Within ωB97M-V//ωB97X-D3(BJ), PF3 elimination from gaseous Ir(PF3)4⁺ yielding Ir(PF3)3⁺ (remark: not checked against measurements) is found to have a D(0 K) of 2.20 eV. an O vacancy near the interface of SiO2-on-Si(001) (structure model 2) (interface 1, depth 5.2 Å into a-SiO2, 2 silicon neighbors) was studied in HSE06 hybrid DFT (remark: one site in one model; one charge is only metastable; this method missed its lab check; includes rebonding), where its ΔQ (+2/0) equals 18.7 amu^½ Å.